Calculated properties

1. BMg₂Pt₆ (space group Fm3̄m, no. 225), neutral Mg monovacancy (V(Mg)), 36-atom cell, chemical potentials of the pure elements: PET-OMat-S (machine-learned potential) formation energy 3.3 eV